First-principles data

Compound; Case; Functional; Remark; Result
gas-phase reaction La(iPr-fmd)3 → La(iPr-fmd)2 + iPr-fmd; iPr-fmd: N,N'-diisopropylformamidinato; a collision-limit estimate on PBE0-D3(BJ); not checked against measurements; "upper bound on log10(k∞/s⁻¹) at 200 °C -29.5; upper bound on log10(k∞/s⁻¹) at 300 °C -20.5; upper bound on log10(k∞/s⁻¹) at 400 °C -14.1"
gas-phase dissociative ionization e⁻ + TaMe2 → TaMe + CH3⁺ + 2 e⁻; -; B2GP-PLYP-D3(BJ)//ωB97X-D3(BJ); "not checked against measurements; spin-contaminated"; thermochemical threshold at 0 K 12.79 eV
GaN; nearest-neighbor H(i)–Fe(Ga) pair, charge 0, spin 2, about Cs symmetry, nucleus: H with 1 N at 1.02 Å and 1 Fe at 1.87 Å, part of the defect, 1.87 Å from the atom with the most spin; HSE06; -; "A_iso(¹H) 0.28 MHz; T(¹H) (A∥ = A_iso + 2T) 9.53 MHz; Voronoi atomic spin population ρ 0.009 electrons; p contribution to the site's PAW-sphere spin magnetisation -0.003 electrons"
clean molybdenum (110) surface; inhibitor layer of CF3C2H4SH (bound by CF3C2H4SH → C3H4SF3* + ½ H2), A = 1.54 nm² per cell; RPBE//r²SCAN+rVV10; "r2SCAN+rVV10 missed its lab check on layers' densities and losses; its electronic state is in doubt"; saturation packing density, limited by available sites or by a loss of over 1.8 eV in energy gain relative to the first molecule 4.6 molecules per nm²